Calculated properties

Crystal  System  Functional  Remark  Si 2p core-level shift relative to the mean binding energy inside defect-free Si [eV]
SiO2 on Si(001) (model 2)  Si atom (bonded to 1 H at 1.53 Å, 1 O at 1.75 Å and 3 Si at 2.34 to 2.53 Å; bonded to the added H; 2.3 Å into the Si from the interface) at a regular Si-Si bond with added H (charge -1; 1.6 Å into the Si from the interface) in a stack  HSE06 ΔSCF  atoms' shifts narrowly missed their lab check; one small model of the interface; the frozen core made Si's shifts 12% too large in test molecules  0.04